{"compound": "La2PdZnO6", "space_group": "R-3", "system": "neutral Pd-on-La antisite, 30-atom cell, from the pure elements", "method": "HSE06", "ΔE_f [eV]": 10.17}
{"compound": "Mg4Pt2Ag", "space_group": "R-3m", "system": "neutral Ag interstitial, 28-atom cell, from the pure elements", "method": "r²SCAN+SOC", "remark": "doubtful: it includes the strain energy of another functional's geometry", "ΔE_f [eV]": -0.03}
{"compound": "CoSe", "system": "Te substituting for Se in a sheet, 1 in 18", "method": "LDA", "work function Φ [eV]": 4.40}
{"compound": "Cu₂SrAs₂", "system": "(100)-oriented slab, thickness ≈ 11 Å, indices referred to the ordered cell, Ni substituted for the outermost Cu", "method": "HSE06", "average DOS within approximately ±0.2 eV of the Fermi level [states/eV per atom]": 0.367}
{"compound": "ordered GaSe₀.₇₅S₀.₂₅", "space_group": "C2/m", "method": "r²SCAN+D3(BJ)", "a [Å]": 32.61, "length of lattice vector b [Å]": 3.711, "unit-cell edge length c [Å]": 6.423}
{"compound": "Hg₅CdS₂Se₂Te₂", "space_group": "C2", "method": "MS2", "remark": "doubtful: it includes the strain energy of another functional's geometry", "formation energy [eV/atom]": -0.21}
{"compound": "InSb₅Te₉", "space_group": "Cm", "system": "point defect Br(Te) (site 4 of 9), doped with 11.1% bromine", "method": "rVV10", "average DOS within approximately ±0.4 eV of the Fermi level [states/eV per atom]": 0.242}
{"compound": "LaPtBi", "space_group": "P63mc", "system": "neutral La vacancy, 54-atom cell, from the pure elements", "method": "HSE06", "remark": "doubtful: it includes the strain energy of another functional's geometry", "ΔE_f [eV]": 3.89}
{"compound": "Au₂ThSi₂(100) surface", "space_group": "I4/mmm", "system": "thickness t = 6.5 Å", "method": "MS0", "remark": "doubtful: it includes the strain energy of another functional's geometry", "surface energy [J m-2]": 1.27}
{"compound": "HgKC₂N₂I", "space_group": "Cmcm", "system": "point defect Sr(K), 1 in every 6 substituted", "method": "N12", "calculated width of the largest electronic gap close to E_F [eV]": 2.322, "calculated highest occupied to lowest unoccupied eigenvalue gap [eV]": 0.000}
{"compound": "ordered Ga₀.₅In₀.₅Sb₀.₅As₀.₅", "space_group": "P1", "method": "PBEsol", "a [Å]": 4.279, "length of lattice vector b [Å]": 4.321, "unit-cell edge length c [Å]": 6.143, "calculated density [g/cm3]": 5.573, "mean nearest-neighbour (NN) spacing [Å]": 2.582, "mean In–neighbor distance (4 nearest neighbors) [Å]": 2.711}
{"compound": "ordered In₀.₃₇₅Ga₀.₅Al₀.₁₂₅As", "space_group": "Pm", "method": "r2SCAN", "cell volume per atom [Å³ per atom]": 24.8}
{"compound": "Al₂CuPt₂Ru", "space_group": "P-4m2", "system": "neutral point defect Alᵢ, relative to the pure elements, supercell of 24 atoms", "method": "HSE06", "remark": "doubtful: it includes the strain energy of another functional's geometry", "ΔE_f [eV]": -3.60}
{"compound": "Ni₂ZrSi₂", "space_group": "I4/mmm", "system": "point defect In(Ni), 1 in every 10 substituted", "method": "HSE06", "average DOS within approximately ±0.4 eV of the Fermi level [states/eV per atom]": 0.316}
{"compound": "MgLa2Cu2", "space_group": "P4/mbm", "system": "(101) surface, 7.0 Å film", "method": "optPBE-vdW", "remark": "doubtful: it includes the strain energy of another functional's geometry", "surface energy [J m-2]": 1.04}
{"compound": "Al₂TbGe₂", "space_group": "P-3m1", "method": "r2SCAN", "calculated E_gap [eV]": 0.00}
{"compound": "NaPS₃", "space_group": "P2₁/m", "method": "HSE06", "calculated width of the largest electronic gap close to E_F [eV]": 3.218, "calculated highest occupied to lowest unoccupied eigenvalue gap [eV]": 3.218}
{"compound": "Ta₃Li₃O₈N", "space_group": "P1", "system": "far configuration", "method": "MVS", "total spin magnetic moment of the cell [μ_B]": 2, "maximum local spin moment [μ_B]": 1.142}
{"compound": "M-gadolinium tantalate", "system": "point defect Sc(Gd), 1 in every 4 substituted", "method": "HSE06", "calculated width of the largest electronic gap close to E_F [eV]": 5.524, "calculated highest occupied to lowest unoccupied eigenvalue gap [eV]": 5.524, "total spin magnetic moment of the cell [μ_B]": 21, "maximum local spin moment [μ_B]": 6.936}
{"compound": "Al₂YLa", "space_group": "Fm-3m", "system": "neutral point defect Bᵢ, 32-site supercell", "method": "PBEsol", "average DOS within approximately ±0.4 eV of the Fermi level [states/eV per atom]": 0.536}
{"compound": "pyrochlore erbium stannate", "system": "point defect N(O) (next to 4 Er), 1 in every 28 substituted", "method": "PBEsol", "total spin magnetic moment of the cell [μ_B]": 25, "maximum local spin moment [μ_B]": 2.889}
{"compound": "ordered Hf₀.₅Zr₀.₅S₁.₅Se₀.₅", "space_group": "C2/m", "system": "atomically thin sheet, 2L", "method": "WC", "calculated lowest direct band-gap energy E_dir [eV]": 0.789}
{"compound": "CuPdSr₂As₄", "system": "(110)-oriented slab, approximately 8 Å thick, indexed in the unit cell of the ordered structure", "method": "HSE06", "calculated E_gap [eV]": 0.00}
{"compound": "ZrSnS₃(010) surface", "space_group": "Pnma", "system": "thickness t = 5.5 Å", "method": "r²SCAN+D3(BJ)", "VBM depth below vacuum [eV]": 5.99}